Calculated properties

ordered GaP0.2As0.8 (I-4m2, No. 119) was studied in DFT-PBEsol, where its electron effective mass equals 0.03 m_0.
1T-HfSe2 (P-3m1, No. 164) (under +1.2% shear between [11-20] and [0001]) was studied in rev-vdW-DF2 (remark: doubtful), where its electron effective mass equals 0.44 m_0.
TaScO4 (I-4m2, No. 119) (uniaxial strain ∥ [100]: +1.5%) was studied in DFT-PBEsol, where its electron effective mass equals 0.47 m_0.
Within r²SCAN+D4, a sheet of HAlO2 (+2.4% uniaxial strain in its plane, at right angles to a shortest lattice vector) (remark: doubtful: the differences between the cells may be largely numerical noise or rounding) is found to have an electron effective mass of 0.68 m_0.
Within TPSS, ordered MgGe0.5Si0.5O3 (Cc, No. 9) (uniaxial strain ∥ [010]: +1.2%) is found to have an electron effective mass of 0.44 m_0.
ordered LiTa0.5Nb0.5O3 (R-3, No. 148) (uniaxial strain ∥ [11-20]: +1%) was studied in DFT-r2SCAN (remark: doubtful), where its electron effective mass equals 0.63 m_0.
Within DFT-r2SCAN, a nanosheet of Sn3MgO4 is found to have an electron effective mass of 0.76 m_0.
Within GFN1-xTB (tight binding), rutile TiO2 ((001) plane strained biaxially by -1%) is found to have an electron effective mass of 1.12 m_0. Measurements on unstrained TiO2 (anatase, I41/amd) find an electron mass of 1 m_e (single crystal).
Within PW91, LiCuCl2 (R-3m) (at 3 GPa) is found to have an electron effective mass of 0.39 m_0.
Within DFT-PBE, GeSi2N4 (Pm, No. 6) ((100) biaxial strain, ε_∥ = +1.5%, ε_⊥ = 0) is found to have an electron effective mass of 0.38 m_0.
ordered Sn0.25Ge0.75O2 (C2/m, No. 12) (uniaxial strain ∥ [001]: -0.5%) was studied in DFT (LDA), where its electron effective mass equals 0.23 m_0.
ordered Sc0.5In0.5N (R-3m, No. 166) was studied in DFT-PBE, where its electron effective mass equals 0.71 m_0.
Within DFT-PBEsol, γ-Sn2Bi2O7 ((001) plane strained biaxially by +3%) is found to have an electron effective mass of 0.39 m_0.
SnMgSiO5 (Amm2, No. 38) was studied in r²SCAN+SOC, where its electron effective mass equals 0.38 m_0.
ordered Sn0.2Si0.8C (R3m, No. 160) ((10-10) plane strained biaxially by +1%) was studied in GFN1-xTB (tight binding) (remark: doubtful), where its electron effective mass equals 0.47 m_0.
Within revTPSS, beta-Mg3As2 is found to have an electron effective mass of 0.31 m_0.
Within DFT-PBE, ordered Hf0.5Ti0.5O2 (Pc, No. 7) (uniaxial strain ∥ [100]: -0.5%) (remark: doubtful: the differences between the cells may be largely numerical noise or rounding) is found to have an electron effective mass of 2.06 m_0.
HgSnS2 (R3m, No. 160) was studied in DFT (LDA), where its electron effective mass equals 0.22 m_0.
Within GLLB-SC, WMoTe4 (P-3m1) (-0.8% biaxial strain in the (0001) plane) is found to have an electron effective mass of 0.48 m_0.
Within r²SCAN+D4, ordered Mg0.5Cd0.25Zn0.25Te (Cm, No. 8) is found to have an electron effective mass of 0.17 m_0.
Cd2MgS3 (P3m1) (+3.6% biaxial strain in the (0001) plane, other dimensions held) was studied in GLLB-SC, where its electron effective mass equals 0.21 m_0.
Within PW91, ordered Mg0.5Zn0.5O (Cm, No. 8) (+4.5% strain along the [001] axis, no transverse cell relaxation) is found to have an electron effective mass of 0.25 m_0.
Ge2SSe (Pmn21) (-1.6% biaxial strain in the (010) plane) was studied in rev-vdW-DF2, where its electron effective mass equals 0.28 m_0.
Within DFT-PBEsol, ordered ZnSn0.5Ge0.5O3 (R3, No. 146) ((10-10) biaxial strain, ε_∥ = +1.6%, ε_⊥ = 0) is found to have an electron effective mass of 0.18 m_0.